PBEsol gives HfZr₂TiO₈ [P4̄2m, No. 111] a calculated band gap of 3.35 eV.
PBE gives a SnGeO₄(001) slab [P2₁/c, No. 14] (10.2 Å film) (remark: doubtful: this method may have relaxed the cell to another structure than the given one) a CBM depth below vacuum of 6.37 eV.
AM05 predicts that Se substituting for S (site 2 of 4) in Zn5S4Te [Cm] (1 in 12) (remark: doubtful: it includes the strain energy of another functional's geometry) has a substitution energy E_sub of 0.42 eV.
PBE+D3(BJ) predicts that a 2D sheet of Bi2Te3-type In₂Te₃ [R3̄m, No. 166] (2 layers) has a DOS within ~0.2 eV of EF of 0.356 states/eV per atom.